Computed values

Compound  Space group  System  Functional  Remark  Result
BeSe  P-3m1  -  r2SCAN+D3(BJ)  -  elastic constant C33 36.50 GPa; elastic constant C44 5.97 GPa; Poisson's ratio (Hill average) 0.256
WC-type ZrSe  P-6m2  neutral H interstitial, 54-atom cell  BEEF-vdW  -  density of states within about 0.4 eV of the Fermi level 0.230 states/eV per atom
K₂CdGeSe₄  I4̄2m  (001) surface plane, 16.9 Å slab  optPBE-vdW  -  electron affinity 5.39 eV
Y₂MnGa₃  P6₃/mmc  -  DFT-HSE06  -  net moment 0.65 μB/atom
Rb₂LiAsO₄  Cmc2₁  F on the O site (site 3 of 3), 1 of 24 replaced  DFT-HSE06  -  substitution energy 0.19 eV
TeSO₄  Ima2  (100) surface plane, 9.9 Å slab  DFT-HSE06  -  electron affinity 3.99 eV
FeSi-type PdAl  -  Hf on the Pd site, 1 of 16 replaced  DFT-PBEsol  -  density of states within about 0.4 eV of the Fermi level 0.261 states/eV per atom
Hf2PdGe2  P4/mbm  (100) surface, 6.5 Å film  PET-MAD-S 1.6 (machine-learned potential)  -  surface energy 1.92 J/m2
TaSn₂  I4/mcm  neutral Ta on the Sn site, 24-atom cell, Sn-rich growth conditions  r2SCAN+rVV10  -  defect formation energy 1.17 eV
Cr₂GaC  R3m  -  PET-OMat-S (machine-learned potential)  without LO-TO splitting  top optical phonon 673 cm-1
Sr2CdTeO6  C2/m  neutral Li interstitial, 30-atom cell, from the pure elements  DFT-HSE06  doubtful: it includes the strain energy of another functional's geometry  defect formation energy 0.97 eV
Co4Pt  I4/m  (110) surface, 8.0 Å film  DFT-HSE06  doubtful  work function 3.98 eV
Nb₂Mn₃Ge  R3̄m  -  mBEEF  -  density of states within about 0.4 eV of the Fermi level 0.846 states/eV per atom; spin polarisation near the Fermi level -10.72 %; largest spin moment on one atom 2.227 μB
Ti₃Pt₃Ge₂Si  P6̄2m  -  DFT-r2SCAN  -  volume 15.3 Å³/atom
Y2Se3  R-3c  (0001) surface, 9.6 Å film  TASK  -  electron affinity 3.88 eV
Ba₂LaNbO₆  C2/m  P on the O site (5-fold site), 1 of 24 replaced  DFT-HSE06  -  lattice constant a 10.54 Å; lattice constant b 6.051 Å; lattice constant c 6.177 Å; mean distance from the doped site to its nearest neighbour 2.541 Å; change in volume per atom 3.415 %